1. BHf<sub>4</sub>Te<sub>5</sub> in C2/m: r²SCAN+rVV10 reflectance at a wavelength of 450 nm 33 %, reflectance at a wavelength of 550 nm 33 %, reflectance at a wavelength of 633 nm 39 %, reflectance at a wavelength of 650 nm 40 %
2. UBi in Pm-3m: r²SCAN+rVV10 reflectance at a wavelength of 450 nm 42 %, reflectance at a wavelength of 550 nm 53 %, reflectance at a wavelength of 633 nm 49 %, reflectance at a wavelength of 650 nm 48 %
3. CaIn<sub>7</sub>Ni<sub>5</sub> in Imm2: r²SCAN reflectance at a wavelength of 450 nm 52 %, reflectance at a wavelength of 550 nm 51 %, reflectance at a wavelength of 633 nm 50 %, reflectance at a wavelength of 650 nm 51 %
4. Cs4KZn3F12 in Im-3m, #229: r²SCAN reflectance at a wavelength of 450 nm 10 %, reflectance at a wavelength of 550 nm 5 %, reflectance at a wavelength of 633 nm 5 %, reflectance at a wavelength of 650 nm 5 %
5. Ba3Ag9Zn2 in Immm: r²SCAN reflectance at a wavelength of 450 nm 61 %, reflectance at a wavelength of 550 nm 63 %, reflectance at a wavelength of 633 nm 66 %, reflectance at a wavelength of 650 nm 66 %
6. CuAg4Ga4 in I4/mmm: r²SCAN reflectance at a wavelength of 450 nm 74 %, reflectance at a wavelength of 550 nm 75 %, reflectance at a wavelength of 633 nm 78 %, reflectance at a wavelength of 650 nm 79 %
7. Y5CuS4 in C2/m: r²SCAN reflectance at a wavelength of 450 nm 29 %, reflectance at a wavelength of 550 nm 49 %, reflectance at a wavelength of 633 nm 55 %, reflectance at a wavelength of 650 nm 57 %
8. RhScZnZr in F-43m: r²SCAN reflectance at a wavelength of 450 nm 38 %, reflectance at a wavelength of 550 nm 36 %, reflectance at a wavelength of 633 nm 42 %, reflectance at a wavelength of 650 nm 46 %
9. Co<sub>3</sub>Mn<sub>3</sub>Si<sub>2</sub> in R3m: r²SCAN reflectance at a wavelength of 450 nm 46 %, reflectance at a wavelength of 550 nm 53 %, reflectance at a wavelength of 633 nm 48 %, reflectance at a wavelength of 650 nm 49 %
10. Fe<sub>3</sub>SiV<sub>2</sub> in P6<sub>3</sub>/mmc: r²SCAN reflectance at a wavelength of 450 nm 57 %, reflectance at a wavelength of 550 nm 56 %, reflectance at a wavelength of 633 nm 57 %, reflectance at a wavelength of 650 nm 57 %
11. InO<sub>6</sub>PtTe in P4<sub>2</sub>nm: r²SCAN reflectance at a wavelength of 450 nm 19 %, reflectance at a wavelength of 550 nm 17 %, reflectance at a wavelength of 633 nm 17 %, reflectance at a wavelength of 650 nm 16 %
12. AgGa<sub>4</sub>Rh<sub>5</sub> in P4/mmm: r²SCAN reflectance at a wavelength of 450 nm 50 %, reflectance at a wavelength of 550 nm 49 %, reflectance at a wavelength of 633 nm 51 %, reflectance at a wavelength of 650 nm 52 %
13. BaIr<sub>3</sub>Sn<sub>2</sub> in P6/mmm: r²SCAN reflectance at a wavelength of 450 nm 43 %, reflectance at a wavelength of 550 nm 60 %, reflectance at a wavelength of 633 nm 62 %, reflectance at a wavelength of 650 nm 60 %
14. Sr3Ag3Au2 in Cmcm: r²SCAN reflectance at a wavelength of 450 nm 57 %, reflectance at a wavelength of 550 nm 57 %, reflectance at a wavelength of 633 nm 57 %, reflectance at a wavelength of 650 nm 56 %
15. Mg3Au12In in P4/mmm: r²SCAN reflectance at a wavelength of 450 nm 58 %, reflectance at a wavelength of 550 nm 63 %, reflectance at a wavelength of 633 nm 73 %, reflectance at a wavelength of 650 nm 75 %
16. CMgMnY<sub>2</sub> in P4/mmm: r²SCAN reflectance at a wavelength of 450 nm 43 %, reflectance at a wavelength of 550 nm 41 %, reflectance at a wavelength of 633 nm 41 %, reflectance at a wavelength of 650 nm 41 %
17. LaIrGe3 in I4mm: r²SCAN reflectance at a wavelength of 450 nm 50 %, reflectance at a wavelength of 550 nm 53 %, reflectance at a wavelength of 633 nm 55 %, reflectance at a wavelength of 650 nm 56 %
18. Al<sub>4</sub>CaPd<sub>2</sub>Sc in Amm2: r²SCAN reflectance at a wavelength of 450 nm 54 %, reflectance at a wavelength of 550 nm 54 %, reflectance at a wavelength of 633 nm 55 %, reflectance at a wavelength of 650 nm 55 %
19. Ag<sub>5</sub>HgO<sub>6</sub>Sb in P-31c: r²SCAN reflectance at a wavelength of 450 nm 24 %, reflectance at a wavelength of 550 nm 24 %, reflectance at a wavelength of 633 nm 23 %, reflectance at a wavelength of 650 nm 24 %
20. Sb<sub>2</sub>SrZn in I4/mmm: r²SCAN+rVV10 reflectance at a wavelength of 450 nm 46 %, reflectance at a wavelength of 550 nm 31 %, reflectance at a wavelength of 633 nm 26 %, reflectance at a wavelength of 650 nm 26 %
21. Al<sub>3</sub>La<sub>5</sub>Sr in P6<sub>3</sub>/mcm: r²SCAN reflectance at a wavelength of 450 nm 61 %, reflectance at a wavelength of 550 nm 58 %, reflectance at a wavelength of 633 nm 63 %, reflectance at a wavelength of 650 nm 63 %
22. Ge2AsS2 in C2/m: r²SCAN+rVV10 reflectance at a wavelength of 450 nm 33 %, reflectance at a wavelength of 550 nm 29 %, reflectance at a wavelength of 633 nm 34 %, reflectance at a wavelength of 650 nm 33 %
23. B<sub>2</sub>CrTi in Amm2: r²SCAN reflectance at a wavelength of 450 nm 47 %, reflectance at a wavelength of 550 nm 46 %, reflectance at a wavelength of 633 nm 53 %, reflectance at a wavelength of 650 nm 54 %
24. La<sub>2</sub>Mg<sub>5</sub>Zn<sub>12</sub> in R-3m: r²SCAN reflectance at a wavelength of 450 nm 64 %, reflectance at a wavelength of 550 nm 71 %, reflectance at a wavelength of 633 nm 69 %, reflectance at a wavelength of 650 nm 68 %